Experimentally, Tm (P63/mmc) has a work function of 3.1 eV (polycrystal). With r2SCAN meta-GGA, we obtain for fcc Tm(001) surface (7.5 Å film) (remark: doubtful) an electron work function of 2.50 eV. With DFT (PBEsol), we obtain for the (110) surface of Ti6C3O2 (C2/m) (13.0 Å film) an electron work function of 3.16 eV. With HSE06 hybrid DFT, we obtain for Nb2Co3Ag(010) surface (Ama2) (8.3 Å film) an electron work function of 3.79 eV. Calculations on V3W3Mo2(100) surface (Immm) (7.7 Å film) with r2SCAN meta-GGA yield an electron work function of 4.03 eV.